Within r²SCAN, GaNb₄GeC₂(101̄1) (#187) is found to have a surface formation energy of 2.20 J m⁻². Within r²SCAN+D4, ZrSiTe(001) (#129) is found to have a surface formation energy of 0.18 J m⁻². Within r²SCAN, Zr₃ScO(100) (#221) is found to have a surface formation energy of 1.45 J m⁻². PdNa₂S₂(011) (#36) was studied in r²SCAN+rVV10 (remark: may be polar), where its surface formation energy equals 0.66 J m⁻². V₄TaHf(211) (#216) was studied in r²SCAN, where its surface formation energy equals 2.47 J m⁻². Within r²SCAN, Al₁₂Sc₁₁AcN₂₄(121̄) (#6) is found to have a surface formation energy of 1.61 J m⁻². Within r²SCAN, SnGe₃(001) (#115) is found to have a surface formation energy of 0.92 J m⁻². Within r²SCAN, Al₃ZnHf₂(101̄0) (#194) is found to have a surface formation energy of 1.86 J m⁻². In the lab, TiO2 (rutile, P42/mnm) shows a mean surface energy of 2.2 J/m² (calorimetry). TiO₂-II(110) was studied in r²SCAN+rVV10, where its surface formation energy equals 1.36 J m⁻². Within r²SCAN+rVV10, A15 Mo₃Si(211) (#223) is found to have a surface formation energy of 3.15 J m⁻². Within r²SCAN+rVV10, the (110) surface of Mg2HgCdSe4 (I-42m) is found to have a surface formation energy of 0.51 J m⁻². Within r²SCAN+rVV10, the (11-20) surface of Bi3Sb (R3m) (remark: perhaps lowered by a distortion) is found to have a surface formation energy of 0.56 J m⁻².